Simulation summary

Compound & Symmetry & Method & Result \\
\hline
Mg$_{2}$Rh$_{3}$Ga$_{5}$ & C2/c, #15 & r²SCAN & principal EFG component V$_{zz}$ at the Mg site 1.60 ×10²¹ V/m²; EFG asymmetry parameter η at the Mg site 0.45; magnitude of e²qQ/h at the Mg site 7.71 MHz; highest nuclear quadrupole resonance frequency of magnesium 2.23 MHz \\
Y2Co2In & C2/c & r²SCAN & principal EFG component V$_{zz}$ at the Y site 4.48 ×10²¹ V/m²; EFG asymmetry parameter η at the Y site 0.81; principal EFG component V$_{zz}$ at the Co site 1.54 ×10²¹ V/m²; EFG asymmetry parameter η at the Co site 0.40; magnitude of e²qQ/h at the Co site 15.6 MHz; highest nuclear quadrupole resonance frequency of cobalt 3.29 MHz \\
Ni$_{2}$Pd & Pnma, #62 & r²SCAN & principal EFG component V$_{zz}$ at the Pd site -0.72 ×10²¹ V/m²; EFG asymmetry parameter η at the Pd site 0.89; magnitude of e²qQ/h at the Pd site 11.5 MHz; highest nuclear quadrupole resonance frequency of palladium 3.09 MHz \\
BaV$_{2}$Cl$_{6}$ & P$\bar{3}$1m, #162 & r2SCAN+U+rVV10 & principal EFG component V$_{zz}$ at the Ba site -5.13 ×10²¹ V/m²; EFG asymmetry parameter η at the Ba site 0.00; magnitude of e²qQ/h at the Ba site 29.3 MHz; highest nuclear quadrupole resonance frequency of barium 14.6 MHz; principal EFG component V$_{zz}$ at the V site 0.32 ×10²¹ V/m²; EFG asymmetry parameter η at the V site 0.00 \\
TaRh5In4 & P4/mmm & r²SCAN & principal EFG component V$_{zz}$ at the Ta site 7.98 ×10²¹ V/m²; EFG asymmetry parameter η at the Ta site 0.00; magnitude of e²qQ/h at the Ta site 611 MHz; highest nuclear quadrupole resonance frequency of tantalum 131 MHz \\
CaRh$_{2}$B$_{2}$ & Fddd, #70 & r²SCAN & principal EFG component V$_{zz}$ at the B site -1.14 ×10²¹ V/m²; EFG asymmetry parameter η at the B site 0.97; magnitude of e²qQ/h at the B site 1.12 MHz; highest nuclear quadrupole resonance frequency of boron 0.639 MHz \\
AgPtF$_{4}$ & I4/mcm, #140 & r²SCAN & principal EFG component V$_{zz}$ at the Ag site -2.06 ×10²¹ V/m²; EFG asymmetry parameter η at the Ag site 0.00; principal EFG component V$_{zz}$ at the F site 16.9 ×10²¹ V/m²; EFG asymmetry parameter η at the F site 0.13 \\
Zr$_{2}$Ag$_{3}$Au$_{2}$ & Cmmm, #65 & r²SCAN & principal EFG component V$_{zz}$ at the Zr site 4.45 ×10²¹ V/m²; EFG asymmetry parameter η at the Zr site 0.84; magnitude of e²qQ/h at the Zr site 18.9 MHz; highest nuclear quadrupole resonance frequency of zirconium 5.14 MHz \\
Mg$_{2}$RhIn$_{2}$ & I4$_{1}$/amd, #141 & r²SCAN & principal EFG component V$_{zz}$ at the Mg site 1.64 ×10²¹ V/m²; EFG asymmetry parameter η at the Mg site 0.94; magnitude of e²qQ/h at the Mg site 7.91 MHz; highest nuclear quadrupole resonance frequency of magnesium 2.11 MHz; principal EFG component V$_{zz}$ at the Rh site 2.56 ×10²¹ V/m²; EFG asymmetry parameter η at the Rh site 0.00 \\
TiTaGaC & P63mc & r²SCAN & principal EFG component V$_{zz}$ at the Ti site 1.73 ×10²¹ V/m²; EFG asymmetry parameter η at the Ti site 0.00; magnitude of e²qQ/h at the Ti site 10.3 MHz; highest nuclear quadrupole resonance frequency of titanium 2.21 MHz; principal EFG component V$_{zz}$ at the Ta site 8.07 ×10²¹ V/m²; EFG asymmetry parameter η at the Ta site 0.00 \\
calcium disilicide & P4$_{3}$32, #212 & r²SCAN & principal EFG component V$_{zz}$ at the Ca site 2.36 ×10²¹ V/m²; EFG asymmetry parameter η at the Ca site 0.00; magnitude of e²qQ/h at the Ca site 2.33 MHz; highest nuclear quadrupole resonance frequency of calcium 0.500 MHz; principal EFG component V$_{zz}$ at the Si site -2.97 ×10²¹ V/m²; EFG asymmetry parameter η at the Si site 0.00 \\
TmRu$_{4}$B$_{4}$ & I4$_{1}$/acd, #142 & r²SCAN & principal EFG component V$_{zz}$ at the Ru site -5.73 ×10²¹ V/m²; EFG asymmetry parameter η at the Ru site 0.85; magnitude of e²qQ/h at the Ru site 63.7 MHz; highest nuclear quadrupole resonance frequency of ruthenium 17.3 MHz; principal EFG component V$_{zz}$ at the B site 0.43 ×10²¹ V/m²; EFG asymmetry parameter η at the B site 0.85 \\
Ti$_{8}$FeAg$_{3}$ & P4/mmm, #123 & r²SCAN & principal EFG component V$_{zz}$ at the Fe site 1.06 ×10²¹ V/m²; EFG asymmetry parameter η at the Fe site 0.00 \\
Y$_{2}$AgCuO$_{4}$ & P$\bar{6}$m2, #187 & r²SCAN & principal EFG component V$_{zz}$ at the Ag site -20.8 ×10²¹ V/m²; EFG asymmetry parameter η at the Ag site 0.00; principal EFG component V$_{zz}$ at the Y site 11.7 ×10²¹ V/m²; EFG asymmetry parameter η at the Y site 0.00; principal EFG component V$_{zz}$ at the Cu site -9.02 ×10²¹ V/m²; EFG asymmetry parameter η at the Cu site 0.00 \\
Cs$_{2}$PdPoO$_{6}$ & P$\bar{3}$m1, #164 & r²SCAN & principal EFG component V$_{zz}$ at the O site -14.4 ×10²¹ V/m²; EFG asymmetry parameter η at the O site 0.33; magnitude of e²qQ/h at the O site 8.89 MHz; highest nuclear quadrupole resonance frequency of oxygen 2.61 MHz \\
AgCrTiS4 & I212121 & r²SCAN & principal EFG component V$_{zz}$ at the Ag site -1.83 ×10²¹ V/m²; EFG asymmetry parameter η at the Ag site 0.44; principal EFG component V$_{zz}$ at the Cr site -0.95 ×10²¹ V/m²; EFG asymmetry parameter η at the Cr site 0.27; magnitude of e²qQ/h at the Cr site 3.45 MHz; highest nuclear quadrupole resonance frequency of chromium 1.75 MHz \\
La3Se5 & P63/mcm & r2SCAN+rVV10 & principal EFG component V$_{zz}$ at the La site 2.83 ×10²¹ V/m²; EFG asymmetry parameter η at the La site 0.92; magnitude of e²qQ/h at the La site 14.1 MHz; highest nuclear quadrupole resonance frequency of lanthanum 2.75 MHz \\
Y$_{6}$RhBi$_{2}$ & P$\bar{6}$2m, #189 & r2SCAN+rVV10 & principal EFG component V$_{zz}$ at the Rh site 11.4 ×10²¹ V/m²; EFG asymmetry parameter η at the Rh site 0.00; principal EFG component V$_{zz}$ at the Bi site -6.72 ×10²¹ V/m²; EFG asymmetry parameter η at the Bi site 0.00; magnitude of e²qQ/h at the Bi site 68.6 MHz; highest nuclear quadrupole resonance frequency of bismuth 11.4 MHz \\
scheelite calcium tungsten oxide & - & r²SCAN & principal EFG component V$_{zz}$ at the Ca site -1.23 ×10²¹ V/m²; EFG asymmetry parameter η at the Ca site 0.00; magnitude of e²qQ/h at the Ca site 1.22 MHz; highest nuclear quadrupole resonance frequency of calcium 0.261 MHz; principal EFG component V$_{zz}$ at the W site 15.7 ×10²¹ V/m²; EFG asymmetry parameter η at the W site 0.00 \\
Sb2Se3 & R-3c & r2SCAN+rVV10 & principal EFG component V$_{zz}$ at the Sb site -4.19 ×10²¹ V/m²; EFG asymmetry parameter η at the Sb site 0.00; magnitude of e²qQ/h at the Sb site 55.0 MHz; highest nuclear quadrupole resonance frequency of antimony 16.5 MHz; principal EFG component V$_{zz}$ at the Se site -19.5 ×10²¹ V/m²; EFG asymmetry parameter η at the Se site 0.15 \\
Fe$_{2}$Co$_{3}$Si & Cmmm, #65 & r²SCAN & principal EFG component V$_{zz}$ at the Fe site -1.11 ×10²¹ V/m²; EFG asymmetry parameter η at the Fe site 0.46; principal EFG component V$_{zz}$ at the Si site 1.83 ×10²¹ V/m²; EFG asymmetry parameter η at the Si site 0.15 \\
SrPt$_{3}$Sn$_{2}$ & P6/mmm, #191 & r²SCAN & principal EFG component V$_{zz}$ at the Sr site 0.55 ×10²¹ V/m²; EFG asymmetry parameter η at the Sr site 0.00; magnitude of e²qQ/h at the Sr site 4.05 MHz; highest nuclear quadrupole resonance frequency of strontium 0.675 MHz; principal EFG component V$_{zz}$ at the Sn site -15.3 ×10²¹ V/m²; EFG asymmetry parameter η at the Sn site 0.00 \\
Ti$_{4}$CSb & C2/c, #15 & r²SCAN & principal EFG component V$_{zz}$ at the C site -0.65 ×10²¹ V/m²; EFG asymmetry parameter η at the C site 0.61; principal EFG component V$_{zz}$ at the Sb site 7.14 ×10²¹ V/m²; EFG asymmetry parameter η at the Sb site 0.62; magnitude of e²qQ/h at the Sb site 93.8 MHz; highest nuclear quadrupole resonance frequency of antimony 26.4 MHz \\
Cr3Mn2Ga2 & R-3m & r²SCAN & principal EFG component V$_{zz}$ at the Mn site -1.32 ×10²¹ V/m²; EFG asymmetry parameter η at the Mn site 0.00; magnitude of e²qQ/h at the Mn site 10.5 MHz; highest nuclear quadrupole resonance frequency of manganese 3.16 MHz; principal EFG component V$_{zz}$ at the Ga site 3.09 ×10²¹ V/m²; EFG asymmetry parameter η at the Ga site 0.00 \\
Ba2BiIrO6 & Fm-3m & r²SCAN & principal EFG component V$_{zz}$ at the Ba site 0.00 ×10²¹ V/m²; principal EFG component V$_{zz}$ at the Bi site 0.00 ×10²¹ V/m²; principal EFG component V$_{zz}$ at the Ir site 0.00 ×10²¹ V/m²; principal EFG component V$_{zz}$ at the O site 9.11 ×10²¹ V/m²; EFG asymmetry parameter η at the O site 0.00; magnitude of e²qQ/h at the O site 5.64 MHz \\
C$_{10}$H$_{10}$BrClN$_{2}$OS & P$\bar{1}$, #2 & r2SCAN+rVV10 & principal EFG component V$_{zz}$ at the O site -14.4 ×10²¹ V/m²; EFG asymmetry parameter η at the O site 0.17; magnitude of e²qQ/h at the O site 8.92 MHz; highest nuclear quadrupole resonance frequency of oxygen 2.66 MHz; principal EFG component V$_{zz}$ at the S site 20.3 ×10²¹ V/m²; EFG asymmetry parameter η at the S site 0.80 \\
Sc3CBi & Cmcm & r²SCAN & principal EFG component V$_{zz}$ at the C site 0.41 ×10²¹ V/m²; EFG asymmetry parameter η at the C site 0.55; principal EFG component V$_{zz}$ at the Bi site 41.6 ×10²¹ V/m²; EFG asymmetry parameter η at the Bi site 0.47; magnitude of e²qQ/h at the Bi site 424 MHz; highest nuclear quadrupole resonance frequency of bismuth 69.5 MHz \\
Sc3Hf2Si4 & P41212 & r²SCAN & principal EFG component V$_{zz}$ at the Hf site 6.02 ×10²¹ V/m²; EFG asymmetry parameter η at the Hf site 0.63; magnitude of e²qQ/h at the Hf site 490 MHz; highest nuclear quadrupole resonance frequency of hafnium 101 MHz \\
C$_{14}$H$_{18}$I$_{2}$N$_{2}$ & P2$_{1}$/c, #14 & r2SCAN+rVV10 & principal EFG component V$_{zz}$ at the N site -1.57 ×10²¹ V/m²; EFG asymmetry parameter η at the N site 0.37; magnitude of e²qQ/h at the N site 0.775 MHz; highest nuclear quadrupole resonance frequency of nitrogen 0.652 MHz; principal EFG component V$_{zz}$ at the I site 2.00 ×10²¹ V/m²; EFG asymmetry parameter η at the I site 0.58 \\
CaCo$_{2}$Zn & R3m, #160 & r²SCAN & principal EFG component V$_{zz}$ at the Ca site -3.40 ×10²¹ V/m²; EFG asymmetry parameter η at the Ca site 0.00; magnitude of e²qQ/h at the Ca site 3.35 MHz; highest nuclear quadrupole resonance frequency of calcium 0.719 MHz; principal EFG component V$_{zz}$ at the Zn site 7.26 ×10²¹ V/m²; EFG asymmetry parameter η at the Zn site 0.00 \\
V$_{8}$Ga & Fmmm, #69 & r²SCAN & principal EFG component V$_{zz}$ at the Ga site -0.54 ×10²¹ V/m²; EFG asymmetry parameter η at the Ga site 0.59; magnitude of e²qQ/h at the Ga site 2.22 MHz; highest nuclear quadrupole resonance frequency of gallium 1.17 MHz \\
MnAl$_{3}$ & Pmmn, #59 & r²SCAN & principal EFG component V$_{zz}$ at the Mn site 1.13 ×10²¹ V/m²; EFG asymmetry parameter η at the Mn site 0.24; magnitude of e²qQ/h at the Mn site 9.00 MHz; highest nuclear quadrupole resonance frequency of manganese 2.67 MHz \\